Crystal & Symmetry & System & Functional & Remark & Result \\
\hline
BaSi6N8O & Imm2 & -2.4% biaxial strain in the (001) plane & DFT-PBEsol & - & volume per atom 11.5 A^3/atom \\
Ag$_2$LuSe$_6$Sr$_2$Y & Cm & - & DFT-r2SCAN & without LO-TO splitting & highest Γ-point phonon frequency 200 cm-1 \\